We ran r2SCAN+rVV10 on clean NiO(100) with adsorbed HCl (coverage 0.73 per nm², reacted: split into Cl (on Ni) and H (on O), 1 Cl-H bond opened) (remark: no Hubbard U) and found that its shortest adsorbate–surface Cl–Ni distance is 2.29 Å, its shortest adsorbate–surface H–O distance is 1.00 Å and its shortest O-H···Cl hydrogen bond length, from surface H to acceptor Cl is 2.00 Å.
We ran vdW-DF2 on atomic Cl adsorbed on clean Ni(100) (coverage of 1.04 nm⁻²) and found that its shortest adsorbate–surface Cl–Ni distance is 2.50 Å.
We ran rev-vdW-DF2 on SiMe3Cl adsorbed on bare NiSi(010), in the setting Pnma, whose b is the shortest axis (0.89 intact molecules per nm²) (remark: may include a relaxation of the slab itself; the thin slab distorts; the surface is metastable, as it has a lower form; at best metastable, as a reacted form is lower in r2SCAN+rVV10) and found that its shortest adsorbate–surface Cl–Ni distance is 2.50 Å.